When F12 Pd1 V2 in #148 is calculated with r2SCAN+U+rVV10, the K0 is 25 GPa.